First-principles data

Compound; Space group; System; Theory; Remark; Result
Mn3OF5; P-1; -; r2SCAN+U; -; magnetisation μ_0M 0.42 T
B2 SmTl; -; -; r2SCAN meta-GGA; -; "real part of the dielectric constant at a wavelength of 633 nm -6.3; Im(ε) at 633 nm 26"
Pd4Zn3; R-3; -; r2SCAN meta-GGA; -; "plasma energy ħω_p 4.88 eV; root-mean-square Fermi velocity 5.59 ×10⁵ m/s; ρ_0λ product 13.0 ×10⁻¹⁶ Ω m²; minimum plasma frequency 4.27 eV; Drude plasma energy (maximum over directions) 5.16 eV; product of bulk resistivity and mean free path (ρ_0λ) along the optimal axis 12.0 ×10⁻¹⁶ Ω m²"
YPdPt4; F-43m; -; r2SCAN meta-GGA; -; "bare Drude plasma energy 4.17 eV; opaque-surface solar absorptance α_sol 34 %; light transmittance τ_v of a 10 nm layer 15 %; average interband contribution to Im(ε) in the 800–2500 nm range 49"
AuBe; P213; -; r2SCAN meta-GGA; -; "reflectivity at 450 nm 50 %; reflectivity at 550 nm 63 %; reflectivity at 633 nm 69 %; reflectivity at 650 nm 71 %"
Li10Se4S; R-3m; -; r2SCAN meta-GGA; -; formation enthalpy -1.44 eV per atom
Sc4IrCu3; R-3m; 193Ir Mössbauer parameters; r2SCAN meta-GGA; -; δ_IS (Ir, rel. to Ir metal) 2.14 mm/s
Na3Sr2YbBiAs2; Amm2; -; r2SCAN+rVV10; -; "distance between the nearest sodium and arsenic atoms 2.93 Å; distance between the nearest sodium and bismuth atoms 3.02 Å; distance between the nearest ytterbium and arsenic atoms 3.21 Å; distance between the nearest strontium and arsenic atoms 3.32 Å"
Zr4IrAl; I422; -; r2SCAN meta-GGA; -; "D(E_F) with spin-orbit interaction 0.82 per eV per atom; atomisation energy per atom including spin-orbit effects 5.91 eV per atom"
La5Bi4Se; Immm; -; r2SCAN+rVV10; metallic, and in good metals electrons carry most of the heat; "ratio of bulk to shear moduli (K/G) 1.76; v_l 3.59 km s⁻¹; speed of sound (transverse waves) 2.04 km s⁻¹; mean sound velocity v_m 2.27 km s⁻¹; T_D 207 K; lower limit of lattice thermal conductivity 0.40 W m⁻¹ K⁻¹"
Rb2SiTeSe2; C2/m; -; HSE06 hybrid DFT; -; calculated bandgap energy 2.38 eV
ThMn2Si2; I4/mmm; -; r2SCAN meta-GGA; -; "abs(C_Q) for Mn 15.8 MHz; highest nuclear quadrupole resonance frequency of manganese 4.74 MHz; silicon electric field gradient (V_zz) 3.17 ×10²¹ V/m²; asymmetry parameter of the electric field gradient at Si 0.00"